Q: What does PBE give for a neutral Se interstitial in Cd2SSe (P3m1) (36-atom cell, from the pure elements)?
A: The defect formation energy is 1.48 eV.

Task: estimate the PBEsol result for a neutral hydrogen interstitial in magnesium vanadium oxide MgV₂O₆ (C2/m, No. 12) (pure-element reservoirs, 27-atom supercell).
Answer: defect formation energy -0.13 eV

Task: estimate the r2SCAN result for a neutral phosphorus monovacancy (next to 4 In) in ordered In₀.₈Al₀.₂P₀.₆As₀.₄ (Cm, No. 8) (pure-element reservoirs, 30-atom supercell) (remark: doubtful: it includes the strain energy of another functional's geometry).
Answer: defect formation energy 2.62 eV

Task: estimate the r2SCAN result for a neutral strontium monovacancy in intermetallic SrAg₂ (Imma, No. 74) (in the strontium-rich limit, using a cell of 24 atoms) (remark: doubtful: it includes the strain energy of another functional's geometry).
Answer: defect formation energy 2.21 eV

Task: estimate the PBEsol result for a neutral zinc monovacancy in ordered Cd₀.₅Zn₀.₅S (R3m, No. 160) (pure-element reservoirs, 28-atom supercell).
Answer: defect formation energy 4.03 eV

Q: What does PBE give for a neutral fluorine interstitial in indium aluminum oxide InAlO₃ (R32, No. 155) (pure-element reservoirs, 40-atom supercell)?
A: The defect formation energy is 0.91 eV.

Q: What does r2SCAN+D3(BJ)-ATM give for a neutral Be vacancy in MgBe2As2 (P-3m1) (45-atom cell, from the pure elements)?
A: The defect formation energy is 1.37 eV.

Task: estimate the vdW-DF-C09 result for a neutral oxygen interstitial in L12 MnZn₃ (Pm3̄m, No. 221) (in the manganese-rich limit, using a cell of 32 atoms) (remark: not the ground state; doubtful: it includes the strain energy of another functional's geometry).
Answer: defect formation energy -1.98 eV

Task: estimate the PBEsol result for a neutral silicon-on-tin antisite defect in ordered Sn₀.₁₂₅Si₀.₈₇₅ (Amm2, No. 38) (in the tin-rich limit, using a cell of 32 atoms).
Answer: defect formation energy -0.73 eV

Task: estimate the PBEsol result for a neutral nitrogen monovacancy in AlBN₂ (P4̄m2, No. 115) (pure-element reservoirs, 32-atom supercell) (remark: doubtful: it includes the strain energy of another functional's geometry).
Answer: defect formation energy 4.10 eV

Task: estimate the PBE result for a neutral indium self-interstitial in ordered In₀.₅Al₀.₅N (Pmn2₁, No. 31) (pure-element reservoirs, 32-atom supercell).
Answer: defect formation energy 7.55 eV

Task: estimate the r2SCAN result for a neutral germanium monovacancy in gamma-Mg₂GeO₄ (pure-element reservoirs, 28-atom supercell) (remark: doubtful: the cell, or its vacuum, may be too small for this result).
Answer: defect formation energy 12.80 eV

Task: estimate the PET-MAD-S 1.6 (machine-learned potential) result for a neutral Ga-on-Al antisite in AlGaP2 (P-4m2) (32-atom cell, from the pure elements).
Answer: defect formation energy 0.43 eV

Task: estimate the PBE result for a neutral niobium-on-chromium antisite defect in C15 NbCr₂ (in the chromium-rich limit, using a cell of 24 atoms).
Answer: defect formation energy 0.79 eV

Q: What does r2SCAN give for a neutral boron interstitial in intermetallic MgAl₂ (Cmmm, No. 65) (in the magnesium-rich limit, using a cell of 36 atoms)?
A: The defect formation energy is 0.91 eV.

Task: estimate the PBE result for a neutral nitrogen monovacancy in In₃NPAs (Imm2, No. 44) (pure-element reservoirs, 30-atom supercell) (remark: doubtful: it includes the strain energy of another functional's geometry).
Answer: defect formation energy 0.60 eV

Task: estimate the r2SCAN result for a neutral zirconium monovacancy (site 1 of 2) in ordered Hf₀.₄Zr₀.₆N (C2/m, No. 12) (pure-element reservoirs, 30-atom supercell).
Answer: defect formation energy 2.02 eV

Task: estimate the rev-vdW-DF2 result for a neutral magnesium monovacancy in periclase (MgO) (in the oxygen-rich limit, using a cell of 32 atoms).
Answer: defect formation energy 2.65 eV

Q: What does r2SCAN give for a neutral nitrogen monovacancy (next to 2 Sn and 4 Ti) in titanium tin nitride Ti₅SnN₆ (C2/m, No. 12) (pure-element reservoirs, 24-atom supercell)?
A: The defect formation energy is 1.69 eV.

Task: estimate the SevenNet-0 (machine-learned potential) result for a neutral oxygen monovacancy (site 8 of 9) in lanthanum yttrium oxide LaYO₃ (P3m1, No. 156) (pure-element reservoirs, 45-atom supercell).
Answer: defect formation energy 5.49 eV

Task: estimate the PBEsol result for a neutral lead monovacancy in PbSnSSe (Pmm2, No. 25) (pure-element reservoirs, 32-atom supercell) (remark: doubtful).
Answer: defect formation energy 1.46 eV

Q: What does PET-OMAD-S (machine-learned potential) give for a neutral germanium self-interstitial in ordered Ge₀.₇Si₀.₃ (Cm, No. 8) (in the silicon-rich limit, using a cell of 30 atoms)?
A: The defect formation energy is 3.03 eV.

Task: estimate the PBEsol result for a neutral indium self-interstitial in delafossite CuInO₂ (R3̄m, No. 166) (pure-element reservoirs, 28-atom supercell).
Answer: defect formation energy 2.07 eV

Task: estimate the PBEsol result for a neutral copper interstitial in Mg₂TiGeO₆ (R3, No. 146) (pure-element reservoirs, 40-atom supercell) (remark: doubtful).
Answer: defect formation energy 4.13 eV